Computed values

Calculations on K_i in amorphous TaC (relaxed from the largest voids, mean over sites) with PBEsol on r2SCAN geometries (remark: the same calculation in r2SCAN missed its lab check; a learned potential made the glass; an estimate, as the glass settled further at some sites; the glass settled further at some sites; other atoms move most in some hops; single hops understate the barrier to diffusion) yield an insertion energy at the transition state of the easiest hop, with respect to bulk K of 4.35 eV. Calculations on an extra Zr atom in amorphous Ta50N32O18 (relaxed from the largest voids, mean over sites) with RPBE on r2SCAN geometries (remark: the same calculation in r2SCAN missed its lab check; a learned potential made the glass; an estimate, as the glass settled further at some sites; single hops understate the barrier to diffusion) yield an insertion energy at the transition state of the easiest hop, with respect to bulk Zr of 0.31 eV. With r2SCAN, we obtain for an extra Na atom in amorphous Ta36Si14N50 (relaxed from the largest voids, mean over sites) (remark: this method missed its lab check; a learned potential made the glass; the glass settled further at some sites; an estimate, as the glass settled further at some sites; other atoms move most in some hops; single hops understate the barrier to diffusion) an insertion energy at the transition state of the easiest hop, with respect to bulk Na of 2.23 eV.